Simulation summary

Co₂Fe₉Pd (space group P4/mmm, No. 123)
functional: SevenNet-l3i5 (machine-learned potential)
heat of formation: -0.08 eV atom⁻¹

C₂Li₂N₂SSe (space group Pm, No. 6)
functional: HSE06 hybrid DFT
remark: doubtful: it includes the strain energy of another functional's geometry
heat of formation: -0.34 eV atom⁻¹

SrMg2Au2Al2 (space group R-3m)
functional: optB88-vdW
heat of formation: -0.53 eV atom⁻¹

TiPdNi2Ge2 (space group P4mm)
functional: PET-OMat-S (machine-learned potential)
heat of formation: -0.46 eV atom⁻¹